First-principles data

Formula; Symmetry; Theory; net spin moment [μB per atom]
Ba2CoTaSe6; Pnnm; r2SCAN+rVV10; 0.0
Mg2SiO4; Fd-3m; GGA-PBE; 0.0
BiLaCa; I4/mmm; r²SCAN; 0.0
WBeO₄; I4₁/amd; GGA-PBE; 0.0
IrRuNb₂Ge₂; Pmc2₁; r²SCAN; 0.0
BaGe₂; P6₃/mmc; r²SCAN; 0.0
Co₃KO₆; P3̄1m; r²SCAN; 0.0
PdK₂Cl₄; P4/mmm; GGA-PBE; 0.0